DFT results

GGA-PBEsol predicts that hcp cadmium metal (P6$_{3}$/mmc) (remark: doubtful) has an average DOS within approximately ±0.2 eV of the Fermi level of 0.213 states/eV per atom.
WC gives the (010) surface plane of WNb (Cmmm) (thickness t = 11.2 Å) an average DOS within approximately ±0.2 eV of the Fermi level of 0.811 states/eV per atom.
DFT-LDA predicts that the (001) surface of CdAl5 (P2/m) (14.4 Å film) has an average DOS within approximately ±0.2 eV of the Fermi level of 0.412 states/eV per atom.
optB86b-vdW gives TiTaSi2 (R-3m) an average DOS within approximately ±0.2 eV of the Fermi level of 0.622 states/eV per atom and an average Fermi velocity of 3.968 10⁵ m/s.